DFT results

DFT (PBEsol) gives Ge1 Lu4 O14 Sn3 (R-3m) an electron effective mass of 0.31 mₑ. MS2 gives KNaSe (P4/nmm) an electron effective mass of 0.28 mₑ. r²SCAN+D3(BJ) predicts that C10H2I2O2S2 (P21/c) has an electron effective mass of 2.70 mₑ. mBEEF gives Ag1 As1 In2 S2 (I-4m2) an electron effective mass of 0.07 mₑ. Experimentally, O3 W1 (P21/c) has an electron mass of 0.9 m_e (298 K, approximate value). DFT (PBEsol) gives O3 W1 (P-42_1m) (remark: doubtful) an electron effective mass of 0.33 mₑ. HSE12 gives NaLiZnS2 (P3m1) (+1.5% biaxial strain in the (0001) plane, other dimensions held) an electron effective mass of 0.23 mₑ. TASK predicts that Cl6 Pb1 Si1 (Fm-3m) has an electron effective mass of 0.37 mₑ. DFT-LDA predicts that I6 Sn1 Sr2 (R-3m) has an electron effective mass of 0.40 mₑ. HSE06 hybrid DFT predicts that delafossite AgInO2 (R-3m) ((11-20) in-plane biaxial strain of -2%) has an electron effective mass of 0.35 mₑ. mBJ predicts that S3 Se2 Zn5 (R3m) (under uniaxial strain of -2.25% in the [0001] direction) has an electron effective mass of 0.24 mₑ. DFT-LDA gives C7H3ClN2O2 (P-1) (P = 1.5 GPa) (remark: doubtful) an electron effective mass of 7.70 mₑ. r²SCAN+SOC predicts that M-fergusonite LuNbO4 has an electron effective mass of 1.80 mₑ.